DFT results

Compound	Space group	Method	Result
NbTi3Si2Ge2	Pmmm	DFT-PBE	energy of formation -0.43 eV/atom
InAg4Cd2Sn	R-3m	DFT-PBE	volume 20.7 Å³/atom